First-principles data

[HISS] CdScSe2 (R-3m, no. 166): lowest optical phonon at the zone centre (negative if imaginary) = 48.19 cm⁻¹
[r²SCAN] MoCo8 (I4/mmm, no. 139): lowest optical phonon at the zone centre (negative if imaginary) = 154.2 cm⁻¹